Within r2SCAN ΔSCF on r2SCAN+rVV10 geometries, an O atom (in a molecule with no bond to the surface; bonded to C; one of 6 alike) of intact adsorbed dicobalt hexacarbonyl tert-butylacetylene on a-SiO₂ with OH coverage of 4.1 nm⁻² (at a coverage of 0.69/nm²) (remark: its lab check passed, but had no case like this; one small patch, and a learned potential made the glass; the surface is metastable, as it has a lower form) is found to have a core-level O 1s binding energy (from the vacuum level of the adsorbate-free surface, calibrated to one measured line) of 538.93 eV, a core-level O 1s binding-energy shift (relative to the substrate's own line) of 0.72 eV, an initial-state part of the O 1s shift (relative to the substrate's own line) of 1.42 eV and a final-state (screening) part of the O 1s shift (relative to the substrate's own line) of -0.70 eV.
Within HSE06 ΔSCF on r2SCAN+rVV10 geometries, an O atom (bonded to Mo) of intact adsorbed MoO2Cl2 on clean monoclinic HfO₂(1̄11) surface (at a coverage of 0.76/nm²) (remark: its lab check passed, but had no case like this) is found to have a core-level O 1s binding energy (from the vacuum level of the adsorbate-free surface, calibrated to one measured line) of 536.29 eV and a core-level O 1s binding-energy shift (relative to the substrate's own line) of 0.81 eV.